DFT results

SbBN2 [P-6m2]; optB86b-vdW; ΔHf: 1.44 eV/atom
IrPt2NiSi4 [Pm]; PBEsol; ΔHf: -0.73 eV/atom
MnZnS2 [Cm]; r2SCAN+rVV10 (remark: doubtful: it includes the strain energy of another functional's geometry); ΔHf: -1.09 eV/atom
InGa2Sb3 [P63mc]; PBEsol+D3(BJ) (remark: doubtful: it includes the strain energy of another functional's geometry); ΔHf: 0.01 eV/atom
VSi4C4Sn [P3m1]; PBE; ΔHf: 0.29 eV/atom
K2Ag2SeTe [P4mm]; WC (remark: doubtful: it includes the strain energy of another functional's geometry); ΔHf: -0.61 eV/atom
Ta2TiCN2 [Amm2]; LDA; ΔHf: -1.16 eV/atom
W3NbGeSi7 [Imm2]; SevenNet-0 (machine-learned potential); ΔHf: -0.38 eV/atom
Ti2NbMoN4 [P3m1]; TPSS (remark: doubtful: it includes the strain energy of another functional's geometry); ΔHf: -1.15 eV/atom
Sr2TiSnO6 [P4/mmm]; r2SCAN (remark: doubtful: it includes the strain energy of another functional's geometry); ΔHf: -2.98 eV/atom
EuHg2Cd2 [P42/mnm]; PBE+U; ΔHf: -0.28 eV/atom
PdCo [R-3m]; PBE (remark: not the ground state); ΔHf: 0.15 eV/atom